Calculated properties

Formula & Space group & Case & Theory & Result \\
\hline
HfSn2SSe5 & P3m1 & -1.5% uniaxial strain along [1-100] & HSE06+D3 & calculated smallest direct gap 1.699 eV; hole mass (harmonic mean over directions) 0.472 m_e; energy relative to the unstrained cell 1.714 meV/atom; uniaxial stress, positive in tension -1.706 GPa \\
Cd3SSe2 & P3m1 & +2.4% uniaxial strain along [0001] & PBE0@PBE & calculated smallest direct gap 2.072 eV \\